Computed values

1. Rh(C2H4)⁻ + C2H4 dissociation channel of gas-phase Rh(C2H4)2⁻: ωB97M-V//ωB97X-D3(BJ) (remark: not checked against measurements; unsure, as CCSD(T) disagrees; spin-contaminated) dissociation energy D_0 1.98 eV
2. gas-phase dissociation PCl2(OEt)⁻ → PCl(OEt)⁻ + Cl: ωB97M-V//ωB97X-D3(BJ) (remark: not checked against measurements) dissociation energy D_0 3.31 eV
3. gas-phase dissociation NiCpF⁺ → NiF⁺ + Cp: ωB97M-V//ωB97X-D3(BJ) (remark: not checked against measurements; spin-contaminated) dissociation energy D_0 4.04 eV
4. breakup of the free TiF(OH)2⁻ ion into separated TiF(OH) and OH⁻ fragments: ωB97M-V//ωB97X-D3(BJ) (remark: not checked against measurements) dissociation energy D_0 3.81 eV
5. removal of one neutral iodine atom from gaseous GeHI2⁻ to leave GeHI⁻: ωB97M-V//ωB97X-D3(BJ) (remark: not checked against measurements) dissociation energy D_0 3.05 eV
6. gas-phase dissociation TiCl(OMe)3⁺ → TiCl(OMe)2⁺ + OCH3: ωB97M-V//ωB97X-D3(BJ) (remark: not checked against measurements) dissociation energy D_0 1.95 eV
7. gas-phase dissociation IrCp(NMe3)⁺ (rearranged) → IrCp + NMe3⁺: ωB97M-V//ωB97X-D3(BJ) (remark: not checked against measurements) dissociation energy D_0 4.22 eV
8. gas-phase dissociation CoMe(CO)2⁺ → CoMe(CO) + CO⁺: ωB97M-V//ωB97X-D3(BJ) (remark: not checked against measurements; a ground state's spin is unsure) dissociation energy D_0 7.44 eV